Computed values

Calculations on YNi2CuGa4 (R-3m) with DFT (PBEsol) (remark: without LO-TO splitting) yield a highest zone-center phonon frequency of 227 cm-1.

With vdW-DF2, we obtain for a neutral Si vacancy defect (next to 6 Ni, 1 Ru and 6 Si) in RuNi3Si4 (R3) (32-atom supercell) a density of states within about 0.4 eV of the Fermi level of 0.304 states/eV per atom.

With PBEsol+DMFT, we obtain for substitutional Y on the Ba site in BaCrS2 (P4/nmm) (1 out of 8) a largest lasting moment of a d shell in the paramagnet of 4.491 μB and a largest instantaneous moment of a d shell of 4.551 μB.

Calculations on the LaCu2F6 (110) surface (C2/m) (thickness t = 3.7 Å) with hybrid DFT (HSE06) yield an ionization energy of 4.90 eV.

Calculations on the MnPd4Al5 (101) surface (P4/mmm) (thickness t = 11.8 Å) with DFT (PBEsol) yield a mean distance to the nearest neighbour of 2.542 Å, a distance between the film's outermost nuclei of 11.07 Å and a shortest distance between two atoms of 2.482 Å.

Calculations on substitutional Pb on the P site (site 1 of 5) in BeP2 (C2/c) (1 out of 16) with DFT (PBEsol) (remark: doubtful) yield a substitution energy of 2.47 eV.

With DFT (r2SCAN), we obtain for substitutional Ga on the Si site in Fe6AlSi (P4/mmm) (1 out of 4) a lattice constant a of 3.619 Å, a lattice constant c of 7.239 Å, a mean distance from the doped site to its 12 nearest neighbours of 2.562 Å and a change in volume per atom of 0.509 %.

With DFT-LDA, we obtain for V4CrCo (P4/mmm) a density of states within about 0.2 eV of the Fermi level of 0.944 states/eV per atom.

Calculations on the Co2P2O7 (010) surface (P21/c) (thickness t = 9.7 Å) with DFT (PBEsol) (remark: not the ground state) yield a surface energy of 0.63 J/m2.

Calculations on In3Ga2SbAs4 (Cm) with BLYP+D3 (remark: doubtful: it includes the strain energy of another functional's geometry) yield a formation energy of -0.33 eV/atom.

With DFT (PBEsol), we obtain for the CsVCl6 (010) surface (C2/m) (thickness t = 17.2 Å) an electron affinity of 6.21 eV.

With MS-B86bl, we obtain for CsCl-type CoAl a density of states within about 0.4 eV of the Fermi level of 0.461 states/eV per atom.

Calculations on a nanosheet of HgSe (Pnma) (3 ML) with HSE06+D3 yield a calculated smallest direct gap of 1.179 eV and a hole mass (harmonic mean over directions) of 0.214 m_e. As measured, bulk HgSe (F-43m) has a band gap of 0.0 eV (zero-gap material).

With hybrid DFT (HSE06), we obtain for Sc3Ir2NiSn3 (P31m) a density of states within about 0.4 eV of the Fermi level of 0.192 states/eV per atom.

Calculations on substitutional W on the Nb site in A15 Nb3Rh (1 out of 24) with r²SCAN+rVV10 (remark: doubtful: it includes the strain energy of another functional's geometry) yield a substitution energy of 0.60 eV.

With DFT (PBEsol), we obtain for a neutral C vacancy defect in Ti2NbCN2 (I4/mmm) (30-atom supercell) a density of states within about 0.4 eV of the Fermi level of 0.407 states/eV per atom.

Calculations on Fe10SnSi (C2/m) with MACE-MPA-0 (machine-learned potential) yield a bulk modulus of 173 GPa.

Calculations on Ta2WAl (P4/mmm) with r²SCAN+SOC yield a density of states within about 0.2 eV of the Fermi level of 0.489 states/eV per atom and a mean Fermi velocity of 3.441 10⁵ m/s.

Calculations on substitutional Sn on the Al site (site 4 of 4) in Ga4Al4AsSb7 (Cm) (1 out of 12) with AM05 (remark: doubtful: it includes the strain energy of another functional's geometry) yield a substitution energy of 0.66 eV.

Calculations on Ga substituting for Al (next to 6 Al and 6 Ti) in Ti2Al3 (P4/m) (1 in 24) with DFT (PBEsol) yield a density of states within about 0.4 eV of the Fermi level of 0.616 states/eV per atom.

Calculations on the NaLiO2 (11-20) surface (P63/mmc) (thickness t = 6.6 Å) with hybrid DFT (HSE06) yield a calculated band gap of 3.82 eV.

Calculations on substitutional I on the Te site (6-fold site) in Nb3Te4 (P63/m) (1 out of 16) with DFT (r2SCAN) yield a density of states within about 0.4 eV of the Fermi level of 0.399 states/eV per atom.

With DD-r²SCANH, we obtain for a neutral S interstitial in Be2Zn3SSe4 (Cm) (30-atom cell) a calculated widest gap near the Fermi level of 3.844 eV and a calculated gap between filled and empty levels of 3.844 eV.

With AM05, we obtain for substitutional Bi on the Te site in Ca2TeF2 (I4/mmm) (1 out of 5) a calculated widest gap near the Fermi level of 1.063 eV and a calculated gap between filled and empty levels of 0.000 eV.

With DFT (PBEsol), we obtain for the (100) surface of KAuO2 (Cmcm) (6.5 Å film) an electron affinity of 3.14 eV.

With hybrid DFT (HSE06), we obtain for SrPd4Si4 (I4/m) a density of states within about 0.2 eV of the Fermi level of 0.110 states/eV per atom.

With MACE-MPA-0 (machine-learned potential), we obtain for Fe9Ge (C2/m) a shear modulus (Hill average) of 89.80 GPa, a Young's modulus (Hill average) of 233.8 GPa, a Poisson's ratio (Hill average) of 0.301, a longitudinal speed of sound in a polycrystal of 6.295 km/s, a transverse speed of sound in a polycrystal of 3.356 km/s and an elastic Debye temperature of 487.8 K.

Calculations on Na2BeGeSe4 (I-4) with HSE03 yield a calculated band gap of 2.84 eV.

With hybrid DFT (HSE06), we obtain for a neutral S antisite on the Se site (site 1 of 2) in Pb7S4Se3 (C2/m) (42-atom supercell) a calculated widest gap near the Fermi level of 0.804 eV and a calculated gap between filled and empty levels of 0.804 eV.

With DFT (r2SCAN), we obtain for Zn4Ge4Te3Se (P3m1) a formation energy of 0.08 eV/atom.

Calculations on La4Rh (I41/amd) with SCAN yield a density of states within about 0.4 eV of the Fermi level of 1.149 states/eV per atom.

Calculations on the Ti2RuB2 (100) surface (P4/mbm) (thickness t = 5.8 Å) with r²SCAN+rVV10 yield a surface energy of 3.97 J/m2.